Computed values

trigonal Al$_3$PSb$_2$ in P3m1, uniaxial strain ε = +1.6% along [0001]
functional: r²SCAN
energy difference ΔE with respect to the unstrained lattice: 2.466 meV/atom
uniaxial stress σ (positive in tension): 1.870 GPa